Computed values

Ag2CuSnSe3S in Cm; r2SCAN+rVV10; states at the Fermi level: 0.57 per eV per atom
Sc2NiP in P2_1/m; DFT (r2SCAN); log moment slope with log volume: 2.29; hydrostatic bulk modulus: 112 GPa
ZrSe2S in P2_1/m; r2SCAN+rVV10; bulk modulus: 40 GPa
Zr2SnGeTe2 in P-4m2; DFT (r2SCAN); field gradient Vzz (Zr): -4.27 ×10²¹ V/m²; field gradient's asymmetry (Zr): 0.34; quadrupole coupling size (Zr): 18.2 MHz; highest NQR line (Zr): 5.33 MHz; field gradient Vzz (Sn): -23.9 ×10²¹ V/m²; field gradient's asymmetry (Sn): 0.00
MgB2C2 in Pnnm; DFT (r2SCAN); elastic constant (C44): 66.8 GPa; elastic constant (C55): 256 GPa; elastic constant (C66): 54.6 GPa
Sr2Pt2Sn3 in C2/m; DFT (r2SCAN); elastic constant (C46): -3.8 GPa
Ac2NiNpO8 in P-1; r2SCAN+U; electron density of states mass: 18 m_e; effective density of conduction states at 300 K: 1.9e+21 per cm³; distance to the next conduction band of its spin: 0.40 eV; distance to the conduction bottom of the other spin: 0.01 eV; hole mass: 4.4 m_e; hole density of states mass: 4.7 m_e
La3AcZr4O14 in R-3m; DFT (r2SCAN); mean electron effective mass: 1.30 electron masses